Simulation summary

With PBEsol on HSE06 geometries, we obtain for the Au(Si)–Na(i) complex in Si (charge -1, spin 1/2, about C1 symmetry, nucleus: Si with 3 Si at 2.34 to 2.42 Å, 1 Au at 2.50 Å and 1 Na at 2.77 Å, with the most spin) an atomic spin population (Voronoi partitioning) of 0.206 electrons.